Calculated properties

## L21 GeMnNi2, under an applied pressure of 7.5 GPa
PBE results
volume: 11.7 Å³/atom

## CoIMnP in P3m1
PBE results
E_f: -0.06 eV per atom

## Ge4Si4Ti3V in Imm2, in the unit cell of VMo3Ge4Si4
PBE results
average nearest-neighbor distance: 2.625 Å
average distance from the Ti site to its 10 nearest neighbors: 2.681 Å

## Si3Sn in P-4m2
GFN1-xTB (tight binding) results
volume: 24.1 Å³/atom

## Ge3Si in P3m1, (0001) plane strained biaxially by -1.5%
Tersoff (force field) results
energy relative to the unstrained structure: 6.099 meV per atom
⟨σ_∥⟩ (tension positive): -3.036 GPa

## Mo4S4Se3Te in P3m1, (0001) plane strained biaxially by +2.25%
PET-OMAD-S+D3(BJ) (machine-learned potential) results
energy relative to the unstrained structure: 13.81 meV per atom
⟨σ_∥⟩ (tension positive): 5.260 GPa

## Ni2SiSn in Pmm2, in the unit cell of Ni2GeSi
PBE results
electronic density of states near the Fermi level (within about 0.2 eV): 0.286 states/eV per atom
mean carrier speed at the Fermi energy: 6.398 10⁵ m/s

## Mo3S4Se2, sheet
MS2 results
remark: doubtful
VBM depth below vacuum: 5.59 eV